Q: What does EV93 give for Sr2CdO3 (I4/mmm) (at 8 GPa)?
A: The average ε_∞ is 4.336, the directionally averaged long-wavelength refractive index is 2.082 and the birefringence Δn (n_e − n_o) is 0.007.